formula & space group & system & theory & remark & result \\
\hline
Si & Fd-3m, No. 227 & O_Si at the (111) CTB, charge 0 & PBEsol on r2SCAN geometries & not checked against measurements & segregation energy at the site closest to the fault plane (negative = bound) 0.001 eV; segregation energy at the lowest-energy site near the fault (negative = bound) -0.034 eV \\
Os & P63/mmc & Ta on Os's site at the I2 stacking fault on (0001) & r2SCAN & not checked against measurements & segregation energy at the site closest to the fault plane (negative = bound) -0.318 eV \\
SiC & P63mc & interstitial H at the stacking fault (4,1) on (0001), 4H polytype, Zhdanov numbers counted towards the Si face, charge +1 & HSE06 on r2SCAN geometries (VASP) & not checked against measurements; uncertain by about 0.005 eV from the potential step across the fault & segregation energy at the lowest site near the fault centre, negative if bound, from the lower-energy side of the polar fault 0.004 eV \\
BAs & F-43m, No. 216 & Y_B at the (111) CTB, a rotation twin, charge 0 & HSE06 on r2SCAN geometries (VASP) & not checked against measurements & segregation energy at the site closest to the fault plane (negative = bound) 0.037 eV; segregation energy at the lowest-energy site near the fault (negative = bound) -0.214 eV \\